First-principles data

| crystal | space group | system | method | remark | isotropic ¹¹¹Cd hyperfine coupling a [MHz] | axial ¹¹¹Cd hyperfine coupling b (A∥ = a + 2b) [MHz] |
|---|---|---|---|---|---|---|
| rutile SnO2 | P42/mnm | Cd on Sn's site, charge 0, spin 1, about D2h symmetry, nucleus: Cd with 6 O at 2.12 to 2.15 Å, part of the defect, 2.15 Å from the atom with the most spin | DFT-HSE06 | the isotropic part lacks core polarization | 471 | 7.26 |
| zinc-blende GaP | F-43m | Cd on Ga's site next to Cd on Ga's site, charge -1, spin 1/2, about C2v symmetry, nucleus: Cd with 4 P at 2.48 to 2.52 Å, part of the defect, 2.52 Å from the atom with the most spin, mean of 2 alike | PBEsol on HSE06 geometries | the isotropic part lacks core polarization | 46.1 | -20.1 |